rev-vdW-DF2 run on decomposition of chemisorbed or physisorbed CH2OH to surface-bound CHOH and H on Hf/N-terminated HfN(100) (remark: this method missed its lab check) finished: activation barrier from the adsorbed reactant = 1.60 eV
optB88-vdW//rev-vdW-DF2 run on reaction Ir(MeCp)(cod)* → Ir(cyclo[CCH2CH2CHCHCH2CH2CH])(MeCp)* + H* on Ir(111) precovered with 5.0 O per nm², 1.61 nm² cell, cod: 1,5-cyclooctadiene (remark: the same calculation in rev-vdW-DF2 missed its lab check on clean surfaces' barriers) finished: activation barrier from the adsorbed reactant = 0.99 eV
optB88-vdW//rev-vdW-DF2 run on reaction Mo(CH2CHCH2)Cp(CO)2* → MoCp(CO)2* + CH2CHCH2* on Mo(321) precovered with 10.8 H per nm², 1.67 nm² of surface per periodic cell (remark: the same calculation in rev-vdW-DF2 missed its lab check on clean surfaces' barriers; an adsorbate's ring lies on the surface, and has nearly left its metal) finished: activation barrier from the adsorbed reactant = 0.38 eV
r²SCAN+rVV10//rev-vdW-DF2 run on dissociative step H2* → 2 H* on the Rh(111) slab precovered to 1.9 hfac nm⁻², 1.57 nm² cell, hfac: hexafluoroacetylacetonate (remark: the same calculation in rev-vdW-DF2 missed its lab check on clean surfaces' barriers; the slab's lower magnetic state isn't used) finished: activation barrier from the adsorbed reactant = 0.03 eV, reverse activation barrier from the separately adsorbed products = 0.50 eV, energy of the transition state relative to the gas-phase reactant = -0.61 eV
rev-vdW-DF2 run on the reaction CH2CH2NH2* → CHCH2NH2* + H* on Co/Si-terminated CoSi2(110) (remark: this method missed its lab check) finished: activation barrier from the adsorbed reactant = 0.85 eV
optB88-vdW//rev-vdW-DF2 run on dissociation of adsorbed CH3OH into adsorbed CH2OH and H on F-precovered Ru(0001) (11.8 F atoms per nm²), 1.02 nm² of surface per periodic cell (remark: the same calculation in rev-vdW-DF2 missed its lab check on clean surfaces' barriers; the barrier may be too high, as the path starts above the reactants' lowest state) finished: activation barrier from the adsorbed reactant = 1.60 eV, energy of the transition state less that on the clean surface, both relative to the gas = 0.12 eV
optB88-vdW//rev-vdW-DF2 run on Zr(CH3O)(CH3)_ad → Zr(CH3O)_ad + CH3_ad on ZrSi2(021) (Si-term., c < a < b) (remark: the same calculation in rev-vdW-DF2 missed its lab check) finished: activation barrier from the adsorbed reactant = 0.22 eV
rev-vdW-DF2 run on SiH2I2* → SiHI2* + H* on Ru/Si-terminated RuSi(110) (CsCl-type) with 7.2 Cl per nm² already adsorbed, 0.97 nm² of surface per periodic cell (remark: this method missed its lab check on clean surfaces' barriers; the layer rearranges into a higher form than its reference, and a lower one may exist; an adsorbed state may be short-lived; the surface itself rearranges) finished: activation barrier from the adsorbed reactant = 0.87 eV
RPBE//rev-vdW-DF2 run on the reaction SiH2I2* → SiHI2* + H* on Si-terminated C54-TiSi2(111) precovered with 5.9 I per nm², 1.36 nm² cell (remark: the layer has a lower arrangement that the search missed; the surface itself rearranges; only an estimate, as no saddle converged; the reactant is unbound in this method, so this means little) finished: activation barrier from the adsorbed reactant = 1.88 eV